Calculated properties

DD-r2SCAN gives As on Si's site next to interstitial Cl in diamond cubic Si [Fd-3m] (net spin 1 μB at charge +1 and 0 μB at charge 0, in a metastable form at charge +1) (remark: it has rearranged away from the named sites; one charge is never the lowest (negative U); such barriers missed their lab check, and real ones can be far lower) a Marcus capture barrier (electron capture at charge +1) of 0.39 eV, a classical capture barrier from the configuration-coordinate curves (hole capture at charge 0) of 0.01 eV and a Marcus capture barrier (hole capture at charge 0) of 0.01 eV.